Computed values

Compound	Space group	Case	Method	Remark	Result
β-Si3N4(0001) with 6.0 F and 6.0 NH per nm², after replacing 1.3 N per nm² by 3 F each	-	1.50 nm² cell	r2SCAN+rVV10	a rebuilt layer, which a real surface needn't reach	number of broken back bonds in the cell 2
bare Ni(111)	-	ordered monolayer of the thiol C6H6S (R-SH → RS* + ½ H2, R = phenyl), 3.21 molecules per nm², 1 per cell	BEEF-vdW on rev-vdW-DF2 geometries	this kind of calculation missed its lab check; such changes were mostly too negative; a ring has leant over, and binds through its carbons	change in work function on coating -1.42 eV
gaseous TaO2F	-	name: fluorodioxotantalum	binary-encounter-Bethe (BEB) theory on G0W0 levels//ωB97X-D3(BJ)	not checked against measurements	total electron-impact ionization cross section at 12 eV 0.0787 Å²; total electron-impact ionization cross section at 15 eV 0.924 Å²; total electron-impact ionization cross section at 20 eV 2.76 Å²; total electron-impact ionization cross section at 30 eV 5.37 Å²; total electron-impact ionization cross section at 50 eV 7.83 Å²; total electron-impact ionization cross section at 70 eV 8.73 Å²
amorphous phase of In-Ga-Zn-O with 1:1:4 cation stoichiometry	-	O atom (bonded to 2 In and 2 Zn; 3.70 Å from the defect) at interstitial H (charge +1; as a hydroxyl; nearest metals Zn at 2.4 Å, Zn at 2.5 Å, Zn at 2.5 Å, Zn at 2.7 Å and In at 3.2 Å)	HSE06 on r2SCAN geometries	such values missed their lab check; a learned potential made the glass	quadrupole coupling C_Q of ¹⁷O -2.93 MHz
amorphous In-Ga oxide (In:Ga = 1:2)	-	O atom (bonded to 3 Ga at 1.88 to 1.92 Å), defect-free, quenched sample 4	LAK on r2SCAN geometries	such values missed their lab check; a learned potential made the glass	quadrupole coupling C_Q of ¹⁷O 4.76 MHz
α-cristobalite SiO2(101) with 4.9 F per nm²	-	surface F atom (bonded to Si, and to Ta of the adsorbate; 0.5 Å below the adsorbate-free surface's top heavy atom) beside intact adsorbed TaCl5, coverage 0.61 per nm²	r2SCAN+rVV10	-	bond length F-Si 1.60 Å; bond length F-Ta (to the adsorbate) 2.50 Å
GeH4 at the CH3-terminated Si(111) surface, one CH3 per topmost Si	-	molecular adsorption, coverage 0.87 nm⁻²	ωB97M-V//r2SCAN+rVV10	not checked against measurements	adsorption energy (negative if bound) -0.18 eV
bixbyite In2O3	Ia-3	Zn on In's site next to interstitial F, in its lowest form at each charge	DFT-HSE06	the pair may not be bound; not checked against measurements	change in formation energy at a hydrostatic volume change of -1.5% (charge -2, Fermi level at the valence band top) 70 meV; change in formation energy at a hydrostatic volume change of +1.5% (charge -2, Fermi level at the valence band top) -75 meV; change in formation energy at -2% biaxial strain in the (001) plane in the most favourable orientation (charge -2, Fermi level at the valence band top) 33 meV; change in formation energy at +2% biaxial strain in the (001) plane in the most favourable orientation (charge -2, Fermi level at the valence band top) -159 meV; change in formation energy at -1% strain under uniaxial stress along [110] in the most favourable orientation (charge -2, Fermi level at the valence band top) -23 meV; change in formation energy at +1% strain under uniaxial stress along [110] in the most favourable orientation (charge -2, Fermi level at the valence band top) -47 meV
AlN	-	rhenium-on-aluminum substitution, spin magnetic moments of 1 and 0 μB in charge states +1 and 0, respectively	DFT-HSE06	such energies were too low in their lab check	vertical emission energy if radiative (electron capture at charge +1) 1.68 eV; vertical photoionization energy (electron release from charge 0) 3.11 eV; vertical emission energy if radiative (hole capture at charge 0) 2.49 eV; vertical photoionization energy (hole release from charge +1) 3.92 eV
amorphous phase of In-Ga-Zn-O with 2:1:3 cation stoichiometry	-	O atom (bonded to 3 In and 1 Zn; 3.66 Å from the defect) at an O vacancy holding one H (charge -1; as H on metal; the missing O was bonded to 2 In, 1 Ga and 1 Zn; nearest metals In at 1.8 Å, In at 2.2 Å, Ga at 2.4 Å, Zn at 2.8 Å and Zn at 3.4 Å)	LAK on r2SCAN geometries	such values missed their lab check; a learned potential made the glass; it may ionize in a larger cell; metals trap two of the electrons, and in HSE06 such forms are almost never as stable as charge +1; includes a lasting rearrangement of the glass	quadrupole coupling C_Q of ¹⁷O 2.44 MHz
the gas-phase reaction MoCp2 + SiF(OH)(OSiH3)2 → MoH(OSiF(OSiH3)2)Cp2	-	second reactant: a molecular model of a silanol beside a fluoride; surface modeled: silica	PBE0-D3(BJ)//ωB97X-D3(BJ)	not checked against measurements	reaction enthalpy at 298 K -125.3 kJ/mol
CuAl2	I4/mcm	randomly placed P atoms on Al sites, 2.9 per 100 lattice sites, or 4% of the Al sites	DFT-PBEsol	-	root-mean-square displacement of the atoms from their lattice sites 0.06 Å; largest principal strain against the perfect crystal at equal volume (in any cell, uncertain by up to 2 points) 0.8 %
adsorbed NO on Me-amd-precovered (2.5 nm⁻²) Rh(111)	-	1.57 nm² cell, Me-amd: N,N'-dimethylacetamidinate	r2SCAN+rVV10//rev-vdW-DF2	the same calculation in rev-vdW-DF2 missed its lab check on clean surfaces; the slab's lower magnetic state isn't used; the clean surface's cell may differ in width	change in adsorption energy from the clean surface (positive if weaker) -0.24 eV
hexagonal La2O3	P-3m1	Ge on La's site next to Si on La's site, charge +1, spin 1/2, about C1 symmetry, nucleus: O with 1 Ge at 1.80 Å and 3 La at 2.51 to 2.72 Å, 1.8 Å from the atom with the most spin, mean of 2 alike	r2SCAN on HSE06 geometries	this charge is never the stable one; in a test radical the isotropic part was over 25% off the all-electron value	isotropic ¹⁷O hyperfine coupling a -43.6 MHz; axial ¹⁷O hyperfine coupling b (A∥ = a + 2b) -16.9 MHz
cubic TiC	Fm-3m, #225	tin-on-titanium substitution	DFT-r2SCAN	-	Bader charge of Sn 1.84 e; magnetic moment of Sn 0 μB; shortest Sn-C distance 2.24 Å
atomic carbon adsorbed on the Si-terminated (111) surface of NiSi2 with 7.8 preadsorbed CO per nm²	-	A = 1.15 nm²	rev-vdW-DF2	the surface itself rearranges; the layer has a lower arrangement that the search missed; the layer is metastable	shortest bond from adsorbate C to surface Si 1.88 Å; shortest bond from adsorbate C to surface Ni 2.10 Å
alpha-Al2O3	R-3c	Li on Al's site, charge -1, spin 1/2, about C1 symmetry, nucleus: Al with 6 O at 1.86 to 2.01 Å, 2.01 Å from the atom with the most spin	DD-PBE0 on HSE06 geometries	the isotropic part lacks core polarization	isotropic ²⁷Al hyperfine coupling a -11.2 MHz; axial ²⁷Al hyperfine coupling b (A∥ = a + 2b) 1.00 MHz
monoclinic ZnGaInO4	P2/m, #10	complex formed by a nitrogen-on-oxygen substitution and a nitrogen-on-oxygen substitution, Ga and Zn ordered in rows, charge +2, spin 1, on the O site with 2 Ga and 2 Zn at a mean 1.99 Å and the O site with 3 In and 1 Zn at a mean 2.12 Å, about C1 symmetry, nucleus: O with 2 Ga at 1.90 to 1.96 Å and 2 Zn at 2.02 to 2.10 Å, 3.64 Å from the atom with the most spin	DFT-HSE06	the ground state is unsure	net p spin on the atom (in its PAW sphere) 0.011 electrons
Ga substituting for one Si atom in the top layer of the Co/Si-terminated CoSi2(110) surface	-	-	rev-vdW-DF2	this method missed its lab check on pure metals	substitution energy (Ga taken from gaseous GaH3 minus 3/2 H2, Si returned to solid Si) -1.41 eV; segregation energy (from the like site 3.8 Å deep, negative if this site is favored) -0.52 eV
m-HfO2	-	complex formed by a scandium-on-hafnium substitution and a carbon-on-oxygen substitution, q = 0, S = 1/2, 3-fold coordinated O site with a mean Hf–O distance of 2.08 Å, approximate C1 symmetry	DD-PBE0 on HSE06 geometries	-	net spin on all the C atoms 0.64 electrons; net spin on all the Hf atoms 0.10 electrons; net spin on all the O atoms 0.25 electrons; net spin on all the Sc atoms 0.01 electrons
amorphous phase of In-Ga-Zn-O with 1:3:2 cation stoichiometry	-	O atom (bonded to 1 Ga and 3 Zn; 2.95 Å from the defect) at an O vacancy holding one H (charge -1; as H on metal; the missing O was bonded to 2 Ga and 1 Zn; nearest metals Ga at 1.5 Å, Ga at 1.6 Å, Zn at 2.0 Å, Ga at 3.5 Å and Zn at 3.5 Å)	HSE06 on r2SCAN geometries	such values missed their lab check; a learned potential made the glass; metals trap two of the electrons, and in HSE06 such forms are almost never as stable as charge +1; the sign means little, as η is near 1	quadrupole coupling C_Q of ¹⁷O 3.51 MHz
amorphous phase of In-Ga-Zn-O with 2:3:1 cation stoichiometry	-	O atom (bonded to 2 In and 1 Ga at 1.84 to 2.18 Å), defect-free, melt-quenched sample 8	r2SCAN with semicore states	such values missed their lab check; a learned potential made the glass	quadrupole coupling C_Q of ¹⁷O 4.80 MHz
the reaction Mo(C6H6)2* → Mo(C6H6)* + C6H6* on Si-terminated tetragonal MoSi2(112) precovered with 19.4 Mo per nm²	-	1.65 nm² cell	r2SCAN+rVV10//rev-vdW-DF2	the same calculation in rev-vdW-DF2 missed its lab check on clean surfaces' barriers; the barrier may be far too high, as the path may not begin at the reactant's lowest pose; the surface itself rearranges; only an estimate, as no saddle converged	energy of the transition state relative to the gas-phase reactant -5.28 eV
In substituting for one Mo atom in the first layer of the Mo(111) surface	-	-	rev-vdW-DF2	this method missed its lab check on pure metals	substitution energy (In taken from gaseous InH3 minus 3/2 H2, Mo returned to solid Mo) -3.44 eV; segregation energy (from the like site 5.2 Å deep, negative if this site is favored) -2.80 eV